Simulation summary

We ran PET-MAD-S 1.6 (machine-learned potential) on Ag2ScAlS2Te2 (C2) and found that its G$_{H}$ is 12.39 GPa, its isotropic Young's modulus in the Voigt–Reuss–Hill (VRH) scheme is 34.24 GPa, its Poisson's ratio from the Hill-averaged bulk and shear moduli is 0.381, its longitudinal sound speed in the polycrystalline material is 3.729 km/s, its transverse sound velocity v$_{t}$ of the polycrystalline aggregate is 1.633 km/s and its Debye temperature from elastic constants is 182.7 K.
When Cd2TeSO8 (P-4m2) (at 0.5 GPa) is calculated with DFT-PBEsol (remark: doubtful: the cell may not be fully relaxed), the volumetric strain is -1.902 %.
When tetragonal carbon diselenide (CSe$_{2}$) (#136) is calculated with optB88-vdW (remark: doubtful), the directionally averaged hole effective mass (harmonic mean) is 1.017 m_0.
When monoclinic silver pyrosilicate (Ag$_{6}$Si$_{2}$O$_{7}$) (#13) is calculated with rMGGAC, the calculated bandgap energy is 0.60 eV.